Computed values

- amorphous hydrogenated silicon carbide (a-SiC:H) containing 42 at.% hydrogen (Si40C44H60 model), reaction Si-CH3 + H2 → Si-H + CH4 of one molecule with one Si-CH3 bond, at one 1.88 Å bond picked as typical, with the attacked Si bonded to 4 C, and the leaving C to 3 H and 1 Si at angles of 106°, 108° and 120° to the bond: PBE0-D3(BJ) on r2SCAN+rVV10 geometries (remark: the glass is a bond-switching model) calculated gap of the cell at Γ (before the molecule comes) 4.47 eV, calculated gap of the cell at Γ (with the molecule beside it, before it reacts) 4.47 eV, calculated gap of the cell at Γ (at the transition state) 4.44 eV, calculated gap of the cell at Γ (in the product) 4.46 eV
- amorphous phosphosilicate with a 1:8 phosphorus-to-silicon atom ratio (represented by Si32P4O74), reaction P-O + H2O → P-OH + H-O of one molecule with one P-O bond, at one 1.59 Å bond picked as typical, with the attacked P bonded to 4 O, and the leaving O to 2 P at an angle of 133° to the bond: r2SCAN+rVV10 (remark: the glass is a bond-switching model; the highest of 2 saddles; the H passes by way of another atom; a higher saddle may lie on the way) calculated gap of the cell at Γ (at the transition state) 5.17 eV
- a-SiCN:H with 39 at.% H (modeled as Si36N22C28H54), reaction Si-N + H2S → Si-SH + H-N of one molecule with one Si-N bond, at one 1.73 Å bond picked as typical, with the attacked Si bonded to 2 N and 2 C, and the leaving N to 1 H and 2 Si at angles of 121° and 123° to the bond: PBE0-D3(BJ) on r2SCAN+rVV10 geometries (remark: the glass is a bond-switching model; the attacked bond doesn't fully break) calculated gap of the cell at Γ (at the transition state) 5.12 eV, calculated gap of the cell at Γ (in the product) 5.68 eV
- a-Si:H (10% H, H12Si108 cell), reaction Si-Si + HF → Si-F + H-Si of one molecule with one Si-Si bond, at one 2.45 Å bond picked for a low transition state, with the attacked Si bonded to 4 Si, and the leaving Si to 4 Si at angles of 102°, 114° and 118° to the bond: PBE0-D3(BJ) on r2SCAN+rVV10 geometries (remark: a learned potential made the glass) calculated gap of the cell at Γ (before the molecule comes) 2.44 eV, calculated gap of the cell at Γ (with the molecule beside it, before it reacts) 2.46 eV, calculated gap of the cell at Γ (in the product) 2.52 eV
- amorphous In2O3, reaction In-O + H2O → In-OH + H-O of one molecule with one In-O bond, at one 2.15 Å bond picked as typical, with the attacked In bonded to 5 O, and the leaving O to 4 In at angles of 96°, 102° and 110° to the bond: r2SCAN+rVV10 (remark: a learned potential made the glass) calculated gap of the cell at Γ (before the molecule comes) 1.07 eV
- amorphous organosilica (SiCOH) with a quarter of its siloxane linkages replaced by Si-CH2-Si (represented by Si32C16O48H32), reaction Si-O + HCl → Si-Cl + H-O of one molecule with one Si-O bond, at one 1.62 Å bond picked as typical, with the attacked Si bonded to 4 O, and the leaving O to 2 Si at an angle of 144° to the bond: PBE0-D3(BJ) on r2SCAN+rVV10 geometries (remark: the glass is a bond-switching model; the attacked bond doesn't fully break) calculated gap of the cell at Γ (at the transition state) 6.91 eV, calculated gap of the cell at Γ (in the product) 7.02 eV
- amorphous SiOCN (hydrogen content 11 at.%, cell composition Si40O40N18C10H14), reaction Si-O + HF → Si-F + H-O of one molecule with one Si-O bond, at one 1.65 Å bond picked for a low transition state, with the attacked Si bonded to 1 O, 2 N and 1 C, and the leaving O to 2 Si at an angle of 121° to the bond: r2SCAN+rVV10 (remark: the glass is a bond-switching model; the highest of 2 saddles) calculated gap of the cell at Γ (at the transition state) 4.34 eV
- Al2SiO5 glass, reaction Si-O + HF → Si-F + H-O of one molecule with one Si-O bond, at one 1.58 Å bond picked for a low transition state, with the attacked Si bonded to 4 O, and the leaving O to 1 Si and 1 Al at an angle of 142° to the bond: PBE0-D3(BJ) on r2SCAN+rVV10 geometries (remark: a learned potential made the glass; the highest of 4 saddles; the H passes by way of another atom; the attacked bond doesn't fully break) calculated gap of the cell at Γ (at the transition state) 6.41 eV
- SiO2 glass, reaction Si-O + HCl → Si-Cl + H-O of one molecule with one Si-O bond, at one 1.63 Å bond picked for a low transition state, with the attacked Si bonded to 4 O, and the leaving O to 2 Si at an angle of 122° to the bond: r2SCAN+rVV10 (remark: a learned potential made the glass) calculated gap of the cell at Γ (before the molecule comes) 6.22 eV, calculated gap of the cell at Γ (with the molecule beside it, before it reacts) 6.16 eV, calculated gap of the cell at Γ (in the product) 6.13 eV
- Al2O3 glass, reaction Al-O + CH3OH → Al-OCH3 + H-O of one molecule with one Al-O bond, at one 1.77 Å bond picked as typical, with the attacked Al bonded to 5 O, and the leaving O to 3 Al at angles of 127° and 130° to the bond: PBE0-D3(BJ) on r2SCAN+rVV10 geometries (remark: a learned potential made the glass) calculated gap of the cell at Γ (before the molecule comes) 6.29 eV
- Si2N2O glass, reaction Si-N + NH3 → Si-NH2 + H-N of one molecule with one Si-N bond, at one 1.87 Å bond picked for a low product, with the attacked Si bonded to 1 O and 3 N, and the leaving N to 3 Si at angles of 89° and 153° to the bond: PBE0-D3(BJ) on r2SCAN+rVV10 geometries (remark: a learned potential made the glass; the highest of 2 saddles) calculated gap of the cell at Γ (at the transition state) 5.11 eV
- borophosphosilicate glass (BPSG) with 3 B and 2 P atoms per 14 Si atoms (Si28B6P4O75 cell), reaction B-O + H2O → B-OH + H-O of one molecule with one B-O bond, at one 1.35 Å bond picked as typical, with the attacked B bonded to 3 O, and the leaving O to 1 B and 1 Si at an angle of 142° to the bond: PBE0-D3(BJ) on r2SCAN+rVV10 geometries (remark: the glass is a bond-switching model) calculated gap of the cell at Γ (before the molecule comes) 7.81 eV, calculated gap of the cell at Γ (with the molecule beside it, before it reacts) 7.69 eV, calculated gap of the cell at Γ (at the transition state) 7.60 eV, calculated gap of the cell at Γ (in the product) 7.70 eV